compound; space group; system; theory; remark; result
L12 Pd3Pt; Pm-3m; -; DFT-r2SCAN; -; "shear modulus (Hill average) 48.71 GPa; Young's modulus (Hill average) 135.6 GPa; energy of mixing from Pt and Pd in the Fm-3m structure -29.09 meV/atom; Poisson's ratio (Hill average) 0.392; longitudinal speed of sound in a polycrystal 4.387 km/s; transverse speed of sound in a polycrystal 1.850 km/s"
MgZn5O6; P3m1; neutral O vacancy (site 2 of 6), 36-atom cell; DFT-r2SCAN; -; "mean outward shift of the defect site's first shell of neighbours -0.220 Å; largest shift of a host atom 0.307 Å"
SnSi₄C₃Ge₂; Cm, #8; neutral missing silicon atom (site 3 of 4), 30-atom host supercell; GFN1-xTB (tight binding); -; density of states within about 0.4 eV of the Fermi level 0.330 states/eV per atom
SnO₂ (0001) surface; P3₂21, #154; thickness t = 8.3 Å; DFT-PBEsol; -; surface energy 0.5 J/m²
Au₂In₃Sn; R3m, #160; neutral gold-on-tin antisite, 24-atom supercell, referenced to the pure elements; DFT-PBEsol; -; formation energy 0.4 eV
HfZr₂TiO₈; I-42m, #121; -; PBE0; -; theoretical band gap 5.9 eV
RbAuSe; Cmcm; neutral Rb vacancy, under +1.5% of biaxial strain in the (001) plane, 24-atom cell, from the pure elements; SevenNet-0 (machine-learned potential); doubtful: it relaxed to a cell whose proportions differ from the given one's by over 8%; formation energy 1.8 eV
monoclinic HfO₂ (001) surface; P2₁/c, #14; thickness t = 10.4 Å; DFT-PBEsol; -; distance between the film's outermost nuclei 9.927 Å